DFT results

Compound  Case  Functional  Remark  Log10 of the net rate per site in s⁻¹, ignoring competing reactions (150 °C)  Log10 of the net rate per site in s⁻¹, ignoring competing reactions (250 °C)  Log10 of the net rate per site in s⁻¹, ignoring competing reactions (350 °C)  Log10 of the net rate per site in s⁻¹, ignoring competing reactions (450 °C)
α-cristobalite SiO2(101) surface with 4.9 Cl atoms per nm²  reaction Mo(CO)6 → Mo(CO)5* + CO, 1.63 nm² supercell, gas pressure 10 Pa  transition-state theory on rev-vdW-DF2//r²SCAN+rVV10  this method missed its lab check on sticking probabilities  -13.4  -10.6  -8.7  -7.3